CoV2Ti2 (space group I4/mmm) was studied in r2SCAN, where its average QTAIM charge of Ti equals 1.05 e, its average QTAIM charge of V equals -0.30 e and its average QTAIM charge of Co equals -1.50 e.